DFT results

1. SiO2/Si(110) structure after nitridation, Si dangling bond (backed by three Si, a centre of the Pb family) (charge +1; 1.1 Å into the Si from the interface; nearest its centre are Si at 0.0 Å, Si at 2.3 Å and Si at 2.3 Å) in a stack: PBEsol on HSE06 geometries (remark: atoms' shifts narrowly missed their lab check; one small model of the interface) defect-induced initial-state Si 2p core-level shift for one atom 0.0 Å from the defect center 1.18 eV, defect-induced initial-state Si 2p binding-energy shift for one atom 2.3 Å from the defect center (lower-valued of 2 site types at that distance) 0.50 eV, mean defect-induced chemical shift of the silicon 2p binding energy (initial state, 2 atoms, higher-valued of 2 environments at 2.3 Å from the defect centre) 0.57 eV, defect-induced initial-state O 1s core-level shift for one atom 3.1 Å from the defect center 0.44 eV, defect-induced initial-state O 1s core-level shift for one atom 3.4 Å from the defect center 0.44 eV, defect-induced initial-state Si 2p core-level shift for one atom 3.4 Å from the defect center 0.46 eV